Computed values

Formula & Space group & Case & measured & Method & Remark & Result \\
\hline
BeCd₂HgSe₄ & Pmm2 & Se-site As (As_{Se}) (next to 2 Be and 2 Cd), substituted fraction x = 1/16 & - & DFT (PBEsol) & - & calculated widest gap near the Fermi level 0.306 eV; calculated gap between filled and empty levels 0.000 eV \\
alpha-quartz germanium(IV) oxide & P3₂21 & - & band gap 6.6 eV (hexagonal, quartz type) & HSE06@PBE & - & calculated widest gap near the Fermi level 5.294 eV; calculated gap between filled and empty levels 5.294 eV \\
6H-carborundum & - & neutral C-on-Si antisite (C_{Si}) (site 2 of 3), periodic cell with 48 atoms & undoped SiC (6H, P63mc): band gap 3.05 eV & GFN1-xTB (tight binding) & - & calculated widest gap near the Fermi level 2.127 eV; calculated gap between filled and empty levels 2.127 eV \\
HgZnSTe & R3m & neutral Hg-on-S antisite (Hg_{S}), periodic cell with 28 atoms & - & HSEsol & - & calculated widest gap near the Fermi level 1.013 eV; calculated gap between filled and empty levels 0.051 eV \\
GaAlN₂ & P3m1 & - & - & HSEsol & - & calculated widest gap near the Fermi level 4.088 eV; calculated gap between filled and empty levels 4.088 eV \\
MgZnO₂ & Cmmm & in-plane biaxial strain of +1.6%, (001)-oriented, i.e. {001} in the tetragonal setting & Mg0.5Zn0.5O (alloy): band gap 4.5 eV (film, metastable solid solution) & DFT (PBE) & - & calculated widest gap near the Fermi level 1.946 eV; calculated gap between filled and empty levels 1.946 eV \\
NaO (disodium peroxide) & P31m & O-site P (P_{O}) (site 1 of 2), substituted fraction x = 1/18 & - & B3LYP & - & calculated widest gap near the Fermi level 1.492 eV; calculated gap between filled and empty levels 0.000 eV; net spin moment of the cell 1 μB; largest spin moment on one atom 0.300 μB \\
WMoTe₄ & P6̄m2 & - & - & DFT (LDA) & - & calculated widest gap near the Fermi level 0.690 eV; calculated gap between filled and empty levels 0.690 eV \\
rock-salt NaF & Fm-3m & Pb substituting for Na, 1 in 16 & undoped NaF (Fm-3m): band gap 11.5 eV (approximate) & DFT (PBEsol) & - & calculated widest gap near the Fermi level 4.860 eV; calculated gap between filled and empty levels 0.000 eV \\
InAlAs₂ & P1 & neutral In vacancy (V_{In}) (site 2 of 3), periodic cell with 24 atoms & - & LAK & doubtful: the moment doesn't fit the electron count, so bands are partly filled on this k-mesh & calculated widest gap near the Fermi level 1.301 eV; calculated gap between filled and empty levels 0.000 eV \\
ScGa₂AlN₄ & P4̄2m & Al-site Y (Y_{Al}), substituted fraction x = 1/4 & - & hybrid DFT (HSE06) & - & calculated widest gap near the Fermi level 3.545 eV; calculated gap between filled and empty levels 3.545 eV \\
LaYO₃ (lanthanum yttriate) & P3̄m1 & - & - & DFT (PBE) & - & calculated widest gap near the Fermi level 3.731 eV; calculated gap between filled and empty levels 3.731 eV \\
SiGe & P3m1 & - & Si0.5Ge0.5 (alloy, amorphous): optical gap 1.45 eV (film, hydrogenated a-Si,Ge:H, about 50 at.% Ge, glow discharge, Tauc plot) & HSEsol & - & calculated widest gap near the Fermi level 1.030 eV; calculated gap between filled and empty levels 1.030 eV \\
MnO (manganous oxide) & R3̄m & - & MnO (Fm-3m): band gap 3.7 eV & AM05 & - & calculated widest gap near the Fermi level 0.694 eV; calculated gap between filled and empty levels 0.694 eV \\
Al₈As₇Sb & Pm & neutral Al-on-As antisite (Al_{As}) (site 6 of 7), periodic cell with 32 atoms & - & HSE06+D3(BJ) & doubtful: the moment doesn't fit the electron count, so bands are partly filled on this k-mesh & calculated widest gap near the Fermi level 0.936 eV; calculated gap between filled and empty levels 0.000 eV; net spin moment of the cell 0.999 μB; largest spin moment on one atom 0.083 μB \\
AlSi₂TaO₈ & I4̄m2 & neutral O self-interstitial (Oᵢ), periodic cell with 24 atoms & - & AM05 & - & calculated widest gap near the Fermi level 3.237 eV; calculated gap between filled and empty levels 3.237 eV \\
BeZnO₂ & I4̄2d & neutral O vacancy (V_{O}), periodic cell with 32 atoms & - & HSE06@PBE & - & calculated widest gap near the Fermi level 2.741 eV; calculated gap between filled and empty levels 2.741 eV \\
InGa₃S₄ & P3m1 & neutral S vacancy (V_{S}) (site 3 of 4), periodic cell with 32 atoms & - & PBE+D3(BJ) & - & calculated widest gap near the Fermi level 0.497 eV; calculated gap between filled and empty levels 0.497 eV \\
zinc-blende BP & F-43m & neutral B-on-P antisite, 54-atom cell & undoped BP (zinc blende, F-43m): band gap 2.0 eV & SCAN & - & calculated widest gap near the Fermi level 1.347 eV; calculated gap between filled and empty levels 0.000 eV \\
SnSSe & - & 2D sheet & - & hybrid DFT (HSE06) & - & calculated widest gap near the Fermi level 1.718 eV; calculated gap between filled and empty levels 1.718 eV \\
NaLi3H4 & Pm-3m & neutral Li vacancy, 32-atom cell & - & DFT (r2SCAN) & doubtful: the moment doesn't fit the electron count, so bands are partly filled on this k-mesh & calculated widest gap near the Fermi level 4.037 eV; calculated gap between filled and empty levels 0.000 eV \\
Y2ScAlN4 & R3m & neutral Al vacancy, 32-atom cell & - & DFT (PBEsol) & doubtful: the moment doesn't fit the electron count, so bands are partly filled on this k-mesh & calculated widest gap near the Fermi level 0.326 eV; calculated gap between filled and empty levels 0.000 eV \\
Al₂AsSb & R3m & - & - & mBJ & - & calculated widest gap near the Fermi level 1.122 eV; calculated gap between filled and empty levels 1.122 eV \\
SiGeO₄ & Cmmm & in-plane biaxial strain of -2.25%, (001)-oriented, i.e. {001} in the tetragonal setting & - & DFT (LDA) & - & calculated widest gap near the Fermi level 3.610 eV; calculated gap between filled and empty levels 3.610 eV \\